{"compound": "monoclinic hafnium(IV) oxide", "system": "Ba_Hf–Li_i center, in the q = -1 charge state", "method": "r²SCAN", "Bader charge of one O atom 0.9 Å from the defect center [e]": -1.33, "Bader charge of one O atom 2.2 Å from the defect center [e]": -1.33, "Bader charge of one O atom 2.4 Å from the defect center [e]": -1.33, "Bader charge of one Hf atom 2.6 Å from the defect center [e]": 2.59, "Bader charge of one O atom 2.7 Å from the defect center [e]": -1.28, "Bader charge of one Hf atom 2.8 Å from the defect center [e]": 2.62}